Computed values

- amorphous InGaZnO₄ generated with a cooling rate of 3 K/ps, O atom (neighbours Ga at 1.96 Å (which has 5 O), Zn at 2.00 Å (4 O), In at 2.08 Å (4 O); 2.62 Å from the defect) at an O vacancy holding one H (charge +1; as H on metal; the missing O was bonded to 1 Ga and 2 Zn; nearest metals Ga at 1.5 Å, Zn at 2.0 Å, Zn at 2.6 Å, Ga at 2.9 Å and Ga at 2.9 Å): HSE06 ΔSCF on r2SCAN geometries (remark: not checked against measurements; a learned potential made the glass; includes a lasting rearrangement of the glass; without the cell's charged background, about 0.2 eV higher per unit of positive charge) EB(O 1s) − ⟨EB(O 1s, defect-free film)⟩ -0.52 eV
- SiO₂(101) (α-cristobalite, single SiOH: 4.9 nm⁻²), O atom (in C4H10AlO4; bonded to 2 O) of the adsorbed product of the step O-AlMe(OiPr)* + O3 → O-Al(OiPr)(CH2-OOOH)* (earlier: AlMe2(OiPr) monomer binds at O-H and loses Me as CH4), coverage 0.61 × 10¹⁴ cm⁻²: HSE06 ΔSCF on r2SCAN+rVV10 geometries (remark: not checked against measurements; the product may have lower forms; less sure, as electrons probably drifted into a level that the hole pulls down) core-level O 1s binding-energy shift (relative to O bonded to 2 O in gaseous O3) -6.09 eV
- AlN(10-10), with one OH on each top Al and one H on each top N, O atom (in ClMoO2; bonded to Mo; one of 2 alike) of the adsorbed product of the step O-H* + MoO2Cl2 → O-MoO2Cl* + HCl, coverage 1.08 per nm²: HSE06 ΔSCF on r2SCAN+rVV10 geometries (remark: not checked against measurements; the surface is metastable, as it has a lower form; the product may have lower forms) O 1s core-level shift with respect to Mo-bound O in gaseous MoO₂Cl₂ -2.66 eV